At the r2SCAN level, orthorhombic CaPtH4 (Immm) shows an enthalpy of formation of -0.56 eV per atom.
At the SevenNet-l3i5 (machine-learned potential) level, orthorhombic FeIn2 (Fmmm) (in the unit cell of FeSn2) shows a maximum zone-centre vibrational frequency of the computational cell of 207.7 cm^-1.
According to PBEsol, orthorhombic Ta5Ru (Cmmm) (+3% strain applied along the [100] axis) has an atomic volume of 17.0 A^3/atom.
At the PET-OMat-S (machine-learned potential) level, tetragonal ScBiSe (P4/nmm) shows a maximum zone-centre vibrational frequency of the computational cell of 221.4 cm^-1.